Simulation summary

| compound | space group | functional | enthalpy of formation [eV per atom] |
|---|---|---|---|
| In3 La3 Ni2 | C2/m, no. 12 | r2SCAN | -0.55 |
| Ag2 Cu1 Pd1 | Pmma, no. 51 | r2SCAN | -0.03 |
| C14H15NO2S | P-1 | r2SCAN+rVV10 | -0.14 |
| V4 W1 Zr1 | F4̄3m, no. 216 | r2SCAN | 0.02 |
| PbPa2F11 | Ibam | r2SCAN | -3.77 |
| TlBiBr4 | C2/c | r2SCAN+rVV10 | -0.84 |
| Ga4 Hf1 Ti2 | I4/mmm, no. 139 | r2SCAN | -0.53 |
| C2 Sc1 Sn2 Ti3 | P3m1, no. 156 | r2SCAN | -0.79 |
| Bi1 Mg5 Y6 | Immm, no. 71 | r2SCAN | -0.25 |
| Mg1 Sn1 Y1 | I4/mmm, no. 139 | r2SCAN | -0.68 |
| Ba1 Ni1 Zn4 | Immm, no. 71 | r2SCAN | -0.13 |
| Au1 Sn3 | I4/mmm, no. 139 | r2SCAN | 0.01 |
| Mg1 Pb4 Se5 | R3̄m, no. 166 | r2SCAN+rVV10 | -0.80 |
| Ba1 Ca1 Ge2 Ru2 | P4mm, no. 99 | r2SCAN | -0.54 |
| Li2 Mn1 O14 P4 V1 | P1, no. 1 | r2SCAN+U | -2.52 |
| Ba2 La2 Ni1 O12 W2 | R3̄m, no. 166 | r2SCAN+U | -2.91 |
| As4 Ca3 Pd2 Zn2 | P3̄m1, no. 164 | r2SCAN | -0.93 |
| Ca3 N6 Nb2 Ta1 | C2/m, no. 12 | r2SCAN | -1.40 |
| Ca3 Ge4 Ni4 | I4̄3m, no. 217 | r2SCAN | -0.57 |
| SrNiSn | P4/nmm | r2SCAN | -0.44 |
| N1 Ti2 Zr1 | Cmmm, no. 65 | r2SCAN | -1.11 |
| K1 Mn1 Np1 O6 | P312, no. 149 | r2SCAN | -2.33 |
| NiV5S8 | F-43m | r2SCAN | -1.09 |
| Ca2 Pt4 Sb3 Zn1 | P4̄m2, no. 115 | r2SCAN | -0.80 |